First-principles data

HSEsol gives ordered HfTe$_{0.5}$Se$_{1.5}$ (Cm, no. 8) (remark: doubtful: it includes the strain energy of another functional's geometry) a mixing enthalpy with respect to P-3m1 HfSe$_2$ and P-3m1 HfTe$_2$ of 6.081 meV/atom.

MS1 predicts that HfSeTe (C2/m, no. 12) (remark: doubtful: it includes the strain energy of another functional's geometry) has a mixing enthalpy with respect to P-3m1 HfSe$_2$ and P-3m1 HfTe$_2$ of 3.250 meV/atom.